First-principles data

r²SCAN run on a-InGaZnO (In:Ga:Zn = 2:1:3), In atom (bonded to 6 O; 3.95 Å from the defect) at an O vacancy holding one H (charge +1; as H on metal; the missing O was bonded to 2 In and 2 Zn; nearest metals Zn at 2.0 Å, In at 2.1 Å, In at 2.4 Å, Zn at 2.5 Å and Zn at 3.5 Å) (remark: such values missed their lab check, which had only other elements; a learned potential made the glass) finished: quadrupole coupling C_Q of ¹¹⁵In = 144 MHz, field-gradient asymmetry η = 0.41
RPBE//r2SCAN+rVV10 run on β-Si3N4(0001) with 6.0 NH2 and 6.0 NH per nm², reaction Al-N-H* + AlMe3 → Al-N-AlMe2* + CH4 (next cycle's ligand exchange; following N-H* + AlMe3 → N-AlMe2* + CH4 and then N-AlMe2* + NH3 → N-AlMe(NH2)* + CH4 and then N-AlMe(NH2)* + NH3 → N-Al(NH2)2* + CH4; the grafted Al is bonded to one N and two NH2 of the surface), 1.50 nm² cell (remark: r2SCAN+rVV10 missed its lab check on barriers; other bonds change too) finished: activation barrier (from the adsorbed state) = 1.35 eV, transition-state energy (relative to the separated reactants) = 0.50 eV, reverse barrier (from the adsorbed products) = 1.89 eV
HISS run on aluminum arsenide, arsenic-site vacancy, net magnetization 1 μB (q = 0), 0 μB (q = -1) (remark: one charge is never the lowest (negative U); from an extrapolated curve; such barriers missed their lab check, and real ones can be far lower) finished: classical capture barrier from the configuration-coordinate curves (hole capture at charge -1) = 0.92 eV
DD-r2SCAN run on 4H-silicon carbide, complex formed by interstitial oxygen and scandium substituting for silicon, lowest-energy configuration for each charge state (remark: the spin is unsure; not checked against measurements) finished: relaxation volume (charge +1, Fermi level at the valence band top) = 17.8 Å³, relaxation volume (charge +1, Fermi level at the conduction band bottom) = 18.2 Å³, slope of the formation energy with tensile biaxial strain in the (001) plane (charge +1, Fermi level at the valence band top) = -704 meV/%, slope of the formation energy with tensile strain under uniaxial stress along [100] (charge +1, Fermi level at the valence band top, minimum over orientations) = -333 meV/%, slope of the formation energy with tensile strain under uniaxial stress along [100] (charge +1, Fermi level at the valence band top, maximum over orientations) = -182 meV/%
r2SCAN+rVV10//rev-vdW-DF2 run on H adatom on Al/Co-terminated CoAl(110) at an initial I coverage of 3.3 nm⁻², lateral cell area: 0.91 nm² (remark: the same calculation in rev-vdW-DF2 missed its lab check on clean surfaces; the slab's lower magnetic state isn't used) finished: formation energy (against H2(g)) = -0.99 eV, change in adsorption energy from the clean surface (positive if weaker) = -0.13 eV
ωB97X-D3(BJ) run on protonolysis reaction W(OH)₃Cl₃(g) + H₂O(g) → W(OH)₄Cl₂(g) + HCl(g) finished: reaction entropy at 298 K and 1 bar = -3.1 J/(mol K), zero-point contribution to the reaction enthalpy = -4.4 kJ/mol
GGA-PBEsol run on one W atom adsorbed on the Rh(111) slab with an applied equibiaxial tensile strain of 3% (remark: not checked against measurements) finished: hopping diffusion barrier in the easiest direction = 0.474 eV
RPBE on rescaled r2SCAN geometries run on Ta2AlC [P63/mmc], N trapped at a vacancy of Al, N next to 3 Al and 2 Ta, including the vacancy's formation, N taken from N2 gas, removed Al referred to the pure element (remark: not checked against measurements; a site further from the vacancy may bind it more) finished: solution energy (without zero-point energy) = 1.87 eV, solution energy (with zero-point energy from r2SCAN) = 1.91 eV